Task: estimate the one-shot HSE06 on r2SCAN+rVV10 orbitals and geometries result for a free-standing (001) slab of polar orthorhombic (Pca21) ZrO2 with 6 cation layers (polar c axis, +3% in-plane biaxial strain, unpassivated, face labels refer to the polarization before relaxation) (remark: not checked against measurements; the film left that phase as it relaxed, and what it became depends on the search).
Answer: excess energy per surface area (mean of both faces, relative to the equally strained crystal) 1.149 J/m² and energy relative to the bulk monoclinic (P21/c) phase without strain 481.9 meV per cation

Task: estimate the r2SCAN on r2SCAN+rVV10 geometries result for a free-standing (011) slab of polar orthorhombic (Pca21) HfO2 with 8 cation layers (polar c axis, +3% in-plane biaxial strain, unpassivated, face labels refer to the polarization before relaxation) (remark: not checked against measurements; the film left that phase as it relaxed, and what it became depends on the search).
Answer: excess energy per surface area (mean of both faces, relative to the equally strained crystal) 1.511 J/m², energy relative to the bulk monoclinic (P21/c) phase without strain 581.6 meV per cation and vacuum level at the polarization's positive face minus that at its negative face 0.00 eV